Computed values

Formula & Space group & Case & Method & Remark & Result \\
\hline
Hf4CP3 & Pmmm & - & PBE & - & D(E) averaged from about 0.2 eV below to about 0.2 eV above EF 0.372 states/eV per atom \\
La2AlRuO6 & P4/mmm & at 6 GPa & WC & - & calculated electronic band gap 0.0 eV \\
PdNiSi2 & Pmn2_1 & - & optB88-vdW & - & D(E) averaged from about 0.2 eV below to about 0.2 eV above EF 0.312 states/eV per atom \\
ruthenium & - & - & MACE-MPA-0 (machine-learned potential) & - & lowest optical phonon frequency at Γ (imaginary shown as negative) 180.2 1/cm \\
HZO & P-4m2 & +0.8% uniaxial strain along [001] & SevenNet-0 (machine-learned potential) & - & energy relative to the unstrained structure 0.473 meV/atom; uniaxial normal stress (compression negative) 1.632 GPa \\
SrCaF4 & P4/mmm & - & PBE & without LO-TO splitting & highest Γ-point phonon frequency 361 1/cm \\
TaNb2TiCo8 & P3m1 & +0.5% uniaxial strain along [0001] & PBE & - & D(E) averaged from about 0.4 eV below to about 0.4 eV above EF 1.491 states/eV per atom; spin polarization near EF -9.54 %; largest single-site spin moment (m_max) 0.801 μ_B; energy relative to the unstrained structure 0.314 meV/atom; uniaxial normal stress (compression negative) 1.497 GPa \\
GaInAsSb & C2/m & - & PW91 & - & D(E) averaged from about 0.2 eV below to about 0.2 eV above EF 0.384 states/eV per atom; mean carrier speed at the Fermi energy 10.14 10⁵ m/s \\